formula, case, method, remark, result
CN/γ-TiAl(110) (Al-terminated), 1.37 nm² surface supercell, rev-vdW-DF2, "the surface itself rearranges; at best metastable in rev-vdW-DF2; may be far too high, as forms that rebuild the surface were set aside", electron work function at a surface coverage of 14.6 nm⁻² 6.35 eV; average Bader charge per adsorbate at a coverage of 14.6 nm⁻² -1.94 e
Al(CH3)-covered Ru(10-11), 0.93 nm² surface supercell, rev-vdW-DF2, -, electron work function at a surface coverage of 9.7 nm⁻² 4.75 eV; average Bader charge per adsorbate at a coverage of 9.7 nm⁻² 1.12 e; electron work function at a surface coverage of 10.8 nm⁻² 4.80 eV; average Bader charge per adsorbate at a coverage of 10.8 nm⁻² 1.14 e